Crystal; Symmetry; System; Theory; Remark; Result
monoclinic HfO2; -; complex of substitutional C on the O site and substitutional Si on the Hf site, q = -2, 4-coordinate O site, point group C1; r2SCAN; -; "average Si–O bond length over 2 bonds to the defect Si 1.682 Å; d(C–Si) at the defect 1.836 Å; net spin magnetic moment 0 Bohr magnetons"
InGaZnO4; P2/m; complex of substitutional Si on the Ga site and a Ga vacancy defect, Ga/Zn row ordering, q = -2, point group C1; r2SCAN; -; "average Si–O bond length over 2 bonds to the defect Si 1.626 Å; net spin magnetic moment 0 Bohr magnetons"
alpha-quartz SiO2; P3221; interstitial Si, charge +4, C1 symmetry; PBEsol at r2SCAN's lattice; further local modes may be missing; average Si–O bond length over 2 bonds to the defect Si 1.586 Å